K6CoF8 [R-3m] by r2SCAN+U → electrons per atom (filled shells, K 3p) 6.0, band centre from the valence band top (filled shells, K 3p) -12.06 eV, electrons per atom (filled shells, Co 3d) 7.1, band centre from the valence band top (filled shells, Co 3d) -2.10 eV, electrons per atom (filled shells, F 2p) 5.8, band centre from the valence band top (filled shells, F 2p) -3.00 eV
CaCuSi [Imm2] by r²SCAN → electrons per atom (filled shells, Cu 3d) 9.8, band centre from the Fermi level (filled shells, Cu 3d) -3.23 eV, electrons per atom (filled shells, Si 3p) 3.8, band centre from the Fermi level (filled shells, Si 3p) -2.43 eV
MgNi₄Si₂ [I4/mcm] by r²SCAN → electrons per atom (filled shells, Ni 3d) 8.9, band centre from the Fermi level (filled shells, Ni 3d) -2.19 eV, electrons per atom (filled shells, Si 3p) 3.2, band centre from the Fermi level (filled shells, Si 3p) -4.32 eV
Fr₂EuAgF₆ [Fm-3m] by r²SCAN → electrons per atom (filled shells, Ag 4d) 9.9, band centre from the valence band top (filled shells, Ag 4d) -0.97 eV, electrons per atom (filled shells, Eu 5d) 1.0, band centre from the valence band top (filled shells, Eu 5d) -4.37 eV, electrons per atom (filled shells, Eu 4f) 6.2, band centre from the valence band top (filled shells, Eu 4f) -1.07 eV
Sc₂Rh₅GeSi₂ [P4/mbm] by r²SCAN → electrons per atom (filled shells, Sc 3d) 1.7, band centre from the Fermi level (filled shells, Sc 3d) -3.01 eV, electrons per atom (filled shells, Rh 4d) 8.4, band centre from the Fermi level (filled shells, Rh 4d) -3.37 eV, electrons per atom (filled shells, Ge 4s) 1.4, band centre from the Fermi level (filled shells, Ge 4s) -9.54 eV
Rb₅Te₂Cl₂ [Cmce] by r2SCAN+rVV10 → electrons per atom (filled shells, Rb 4p) 6.0, band centre from the valence band top (filled shells, Rb 4p) -11.77 eV, electrons per atom (filled shells, Te 5s) 1.8, band centre from the valence band top (filled shells, Te 5s) -9.79 eV, electrons per atom (filled shells, Te 5p) 5.1, band centre from the valence band top (filled shells, Te 5p) -1.38 eV
EuCu₂SiS₄ [I-42m] by r²SCAN → electrons per atom (filled shells, S 3p) 4.7, band centre from the valence band top (filled shells, S 3p) -4.98 eV
CaMg₂N₂ [P-3m1] by r²SCAN → electrons per atom (filled shells, N 2p) 5.0, band centre from the valence band top (filled shells, N 2p) -1.42 eV
Zn3O(SO4)2 [Cmcm] by r²SCAN → electrons per atom (filled shells, Zn 3d) 9.9, band centre from the valence band top (filled shells, Zn 3d) -4.29 eV, electrons per atom (filled shells, S 3p) 1.2, band centre from the valence band top (filled shells, S 3p) -6.74 eV, electrons per atom (filled shells, O 2p) 5.0, band centre from the valence band top (filled shells, O 2p) -3.42 eV
FeZnSb6 [C2/m] by r2SCAN+rVV10 → electrons per atom (filled shells, Fe 3d) 7.0, band centre from the Fermi level (filled shells, Fe 3d) -1.84 eV, electrons per atom (filled shells, Zn 3d) 9.9, band centre from the Fermi level (filled shells, Zn 3d) -7.64 eV, electrons per atom (filled shells, Sb 5s) 1.8, band centre from the Fermi level (filled shells, Sb 5s) -9.36 eV
SrLaIn [Pnma] by r²SCAN → electrons per atom (filled shells, In 5p) 2.8, band centre from the Fermi level (filled shells, In 5p) -1.13 eV
Pd₃Zn [I4/mmm] by r²SCAN → electrons per atom (filled shells, Pd 4d) 9.4, band centre from the Fermi level (filled shells, Pd 4d) -2.60 eV, electrons per atom (filled shells, Zn 3d) 10, band centre from the Fermi level (filled shells, Zn 3d) -7.02 eV
C₁₁H₁₆ClNO₂ [P-1] by r2SCAN+rVV10 → electrons per atom (filled shells, C 2p) 2.8, band centre from the valence band top (filled shells, C 2p) -4.60 eV, electrons per atom (filled shells, H 1s) 0.7, band centre from the valence band top (filled shells, H 1s) -4.87 eV, electrons per atom (filled shells, O 2p) 4.6, band centre from the valence band top (filled shells, O 2p) -3.45 eV
C₃₂H₃₀S₂ [P-1] by r2SCAN+rVV10 → electrons per atom (filled shells, C 2p) 3.1, electrons per atom (filled shells, H 1s) 0.7, band centre from the valence band top (filled shells, H 1s) -6.06 eV, electrons per atom (filled shells, S 3p) 4.1, band centre from the valence band top (filled shells, S 3p) -3.03 eV
ordered HgTe₀.₇₅S₀.₂₅ [R3m] by r2SCAN+rVV10 → electrons per atom (filled shells, Hg 5d) 10, band centre from the Fermi level (filled shells, Hg 5d) -7.12 eV, electrons per atom (filled shells, Te 5s) 1.9, band centre from the Fermi level (filled shells, Te 5s) -11.43 eV, electrons per atom (filled shells, Te 5p) 4.8, band centre from the Fermi level (filled shells, Te 5p) -2.58 eV
NaPb₂PuCl₈ [P2/m] by r2SCAN+U → electrons per atom (filled shells, Pb 6s) 2.0, band centre from the valence band top (filled shells, Pb 6s) -6.60 eV, electrons per atom (filled shells, Pb 6p) 1.2, electrons per atom (filled shells, Pu 6d) 1.7, electrons per atom (filled shells, Pu 5f) 5.2, band centre from the valence band top (filled shells, Pu 5f) -0.49 eV
La₆CoI₁₀ [P-1] by r2SCAN+rVV10 → electrons per atom (filled shells, I 5p) 5.3, band centre from the valence band top (filled shells, I 5p) -4.04 eV
Rb₂Cu₂CrTe₄ [C2/m] by r2SCAN+rVV10 → electrons per atom (filled shells, Te 5s) 1.8, band centre from the Fermi level (filled shells, Te 5s) -11.01 eV, electrons per atom (filled shells, Te 5p) 4.8, band centre from the Fermi level (filled shells, Te 5p) -2.53 eV
C₁₆H₁₀F₂N₂ [P2₁/c] by r2SCAN+rVV10 → electrons per atom (filled shells, F 2p) 5.3, band centre from the valence band top (filled shells, F 2p) -6.12 eV
CaFeCoB₂ [I-4m2] by r²SCAN → electrons per atom (filled shells, Fe 3d) 6.9, band centre from the Fermi level (filled shells, Fe 3d) -2.23 eV, electrons per atom (filled shells, Co 3d) 7.9, band centre from the Fermi level (filled shells, Co 3d) -2.34 eV, electrons per atom (filled shells, B 2p) 2.7, band centre from the Fermi level (filled shells, B 2p) -3.26 eV
CaZn₂GaAl [I-4m2] by r²SCAN → electrons per atom (filled shells, Al 3p) 2.8, band centre from the Fermi level (filled shells, Al 3p) -3.16 eV
KNa₂SnF₈ [P2/m] by r²SCAN → electrons per atom (filled shells, F 2p) 5.6, band centre from the valence band top (filled shells, F 2p) -1.12 eV
Sm₂Ru₃Ge₅ [Ibam] by r²SCAN → electrons per atom (filled shells, Ge 4p) 2.7, band centre from the Fermi level (filled shells, Ge 4p) -3.59 eV
CaCu₂Al₃ [P6/mmm] by r²SCAN → electrons per atom (filled shells, Cu 3d) 9.7, band centre from the Fermi level (filled shells, Cu 3d) -3.65 eV, electrons per atom (filled shells, Al 3p) 2.7, band centre from the Fermi level (filled shells, Al 3p) -3.21 eV
Ni3Cu2Al3 [P-1] by r²SCAN → electrons per atom (filled shells, Ni 3d) 9.0, band centre from the Fermi level (filled shells, Ni 3d) -1.99 eV, electrons per atom (filled shells, Cu 3d) 9.7, band centre from the Fermi level (filled shells, Cu 3d) -3.76 eV, electrons per atom (filled shells, Al 3p) 2.5, band centre from the Fermi level (filled shells, Al 3p) -4.35 eV
Sc₂CoRh₅B₂ [P4/mbm] by r²SCAN → electrons per atom (filled shells, B 2p) 2.5, band centre from the Fermi level (filled shells, B 2p) -4.44 eV
PaCo₂SiC [Cmcm] by r²SCAN → electrons per atom (filled shells, Pa 6d) 3.1, electrons per atom (filled shells, Pa 5f) 1.7, band centre from the Fermi level (filled shells, Pa 5f) -1.49 eV, electrons per atom (filled shells, Co 3d) 7.8, band centre from the Fermi level (filled shells, Co 3d) -2.24 eV, electrons per atom (filled shells, Si 3p) 2.8
CsRbPdCl₄ [Pmmm] by r2SCAN+rVV10 → electrons per atom (filled shells, Cl 3p) 5.6, band centre from the valence band top (filled shells, Cl 3p) -2.10 eV
EuCuScS3 [Cmcm] by r²SCAN → electrons per atom (filled shells, Eu 5d) 1.4, electrons per atom (filled shells, Eu 4f) 6.9, band centre from the valence band top (filled shells, Eu 4f) -0.09 eV, electrons per atom (filled shells, Cu 3d) 9.7, band centre from the valence band top (filled shells, Cu 3d) -3.31 eV, electrons per atom (filled shells, Sc 3d) 1.7
PdTeS [P3m1] by r2SCAN+rVV10 → electrons per atom (filled shells, Pd 4d) 8.9, band centre from the Fermi level (filled shells, Pd 4d) -3.95 eV, electrons per atom (filled shells, Te 5s) 1.9, band centre from the Fermi level (filled shells, Te 5s) -11.77 eV, electrons per atom (filled shells, Te 5p) 3.8, band centre from the Fermi level (filled shells, Te 5p) -3.83 eV
AuSc₆Se₃S₂ [C2/m] by r²SCAN → electrons per atom (filled shells, Au 5d) 9.5, band centre from the Fermi level (filled shells, Au 5d) -5.57 eV, electrons per atom (filled shells, Sc 3d) 2.0, band centre from the Fermi level (filled shells, Sc 3d) -3.01 eV, electrons per atom (filled shells, Se 4p) 4.8, band centre from the Fermi level (filled shells, Se 4p) -4.93 eV
Tl₂PbBr₄ [Pbam] by r2SCAN+rVV10 → electrons per atom (filled shells, Tl 6s) 2.0, band centre from the valence band top (filled shells, Tl 6s) -3.56 eV, electrons per atom (filled shells, Tl 6p) 0.8, electrons per atom (filled shells, Pb 6s) 2.0, band centre from the valence band top (filled shells, Pb 6s) -6.57 eV, electrons per atom (filled shells, Pb 6p) 1.4